| Formula | Symmetry | Method | Volume [Å³/atom] |
|---|---|---|---|
| CsCuNiSe2 | I-4m2 | PBE | 24.3 |